Computed values

According to TASK on r2SCAN+rVV10 geometries, 2H-MoSe2 (space group P63/mmc) with N replacing 2.08% of the Se atoms (6.7×10²⁰ cm⁻³) (bulk layered structure, periodically repeated neutral impurities, r2SCAN+rVV10 lattice of the pure host, spin-orbit coupling not included) (remark: not checked against measurements; its carriers are neither clearly free nor bound) has a spin-down (minority) shift on doping of the lowest branch of the split conduction band edge of -0.034 eV, a spectral wt. (lowest CB-edge sublevel, minority spin) of 16 %, a ΔE on doping, 2nd-lowest split CBM level (minority spin) of 0.055 eV, a host CBM character of the second-lowest CBM-derived minority-spin level of 55 %, a shift on doping of the third-lowest level into which the conduction band edge splits (minority spin) of 0.127 eV and a spectral weight of the third-lowest level into which the conduction band edge splits (minority spin) of 13 %.
At the r2SCAN level, cubic SiC (3C, F-43m) with 6.25% of the carbon atoms replaced by indium (3.0×10²¹ cm⁻³) (periodic neutral impurities, r2SCAN lattice of the undoped host, spin-orbit coupling neglected) (remark: not checked against measurements; the conduction band edge is ill-defined) shows a change in energy on doping of the lowest level arising from the conduction band edge splitting of -0.601 eV, an unfolding weight of the lowest-energy CBM sublevel of 26 %, an energy shift on doping of the second-lowest component of the split conduction band minimum of 0.345 eV and a spectral weight (split conduction band edge, 2nd-lowest level) of 63 %.
At the TASK on r2SCAN geometries level, InGaZnO4 (space group R3m) doped with 3.1×10²¹ cm⁻³ Sn on 25% of the Zn sites (crystal with separate Ga and Zn layers, neutral dopants in a periodic supercell, undoped r2SCAN lattice parameters, without SOC) (remark: not checked against measurements; the conduction band edge is ill-defined) shows a change in energy on doping of the lowest level arising from the conduction band edge splitting of -1.066 eV, an unfolding weight of the lowest-energy CBM sublevel of 71 %, an energy shift on doping of the second-lowest component of the split conduction band minimum of 1.408 eV and a spectral weight (split conduction band edge, 2nd-lowest level) of 28 %.
At the HSE06 on r2SCAN geometries level, 1.56 at.% In-substituted Ge (Fd-3m, impurity density 6.8×10²⁰ cm⁻³) (periodic charge-neutral doping, pristine r2SCAN lattice constants, SOC not included, using the L-valley conduction band edge) (remark: not checked against measurements) shows a change in energy on doping of the lowest level arising from the conduction band edge splitting of 0.027 eV, an unfolding weight of the lowest-energy CBM sublevel of 74 %, an energy shift on doping of the second-lowest component of the split conduction band minimum of 0.235 eV and a spectral weight (split conduction band edge, 2nd-lowest level) of 14 %.